Calculated properties

- CuBaSeF (No. 129), (100) surface plane, 4.2 Å thick film: HSE06 hybrid DFT surface energy 0.48 J/m2
- AlIn5PSb5 (No. 1), neutral V_In defect (site 5 of 5), 36-atom host supercell, chemical potentials taken from the elemental phases: PBEsol+D3(BJ) (remark: doubtful: it includes the strain energy of another functional's geometry) formation energy 2.26 eV
- Ca2Pd2Ag (Immm), (100) surface, 8.9 Å film: HSE06 hybrid DFT (remark: doubtful: it includes the strain energy of another functional's geometry) surface energy 0.87 J/m2
- SnAu (No. 62), (001) surface plane, 11.1 Å thick film: DFT (PBEsol) mean distance to the nearest neighbour 2.801 Å, distance between the film's outermost nuclei 9.172 Å, shortest distance between two atoms 2.769 Å
- eta-Sn4Au (No. 68), (010) surface plane, 11.8 Å thick film: DFT (PBEsol) (remark: doubtful) density of states within about 0.2 eV of the Fermi level 0.516 states/eV per atom
- CoUSrBaO6 (No. 216): r2SCAN meta-GGA largest spin moment on one atom 2.556 μB
- ordered LiAl0.5Ga0.5TeSe (No. 1): DFT (PBEsol) mean distance from Se to its 4 nearest neighbours 2.500 Å
- YCo9Si2 (I41/amd), Ni substituting for Co (12-fold site), 1 in 18: DFT (PBEsol) density of states within about 0.4 eV of the Fermi level 1.177 states/eV per atom, spin polarisation near the Fermi level -34.65 %, net spin moment of the cell 16.63 μB, largest spin moment on one atom 1.065 μB
- BiSn4In10 (No. 87), (100) surface plane, 11.2 Å thick film: vdW-DF3-opt2 (remark: doubtful) density of states within about 0.2 eV of the Fermi level 0.370 states/eV per atom
- ZnAu4LaMg2 (No. 166), (11-20) surface plane, 6.8 Å thick film: HSE06 hybrid DFT (remark: doubtful: it includes the strain energy of another functional's geometry) surface energy 0.92 J/m2
- rhombohedral vanadium trioxide, (11-20) surface plane, 7.2 Å thick film: r2SCAN meta-GGA (remark: doubtful: the cells may be in different spin or electronic states, so their differences needn't come from the stated change) surface energy 1.47 J/m2
- ScHf2La6 (No. 71): r2SCAN meta-GGA formation energy 0.18 eV/atom
- 2H-tin(IV) sulfide: DD-RSH-CAM theoretical widest gap near the Fermi level 2.645 eV, theoretical gap between filled and empty levels 2.645 eV [observed: band gap 2.28 eV (single crystal, p-type, halogen-free vapor transport, 5% excess sulfur)]
- PbNiTh (No. 216), (110) surface plane, 13.9 Å thick film: HSEsol+SOC theoretical smallest direct gap 0.250 eV
- NiAu5In4 (P-1), Ag substituting for In (next to 4 Au and 2 Ni), 1 in 12: DFT (PBEsol) density of states within about 0.4 eV of the Fermi level 0.391 states/eV per atom
- ordered Na0.5Li0.5BaH3 (No. 123), Ca_Na defect, 1 out of 4: DFT (PBEsol) substitution energy 0.08 eV